DFT results

compound	space group	case	theory	remark	work function φ [eV]
GeSi₃C₃Sn	Amm2	(010)-oriented surface, 10.3 Å film	HSE06	doubtful	4.91
W₄Ti	I4/m	(110)-oriented surface, 10.0 Å film	r2SCAN+rVV10	-	4.16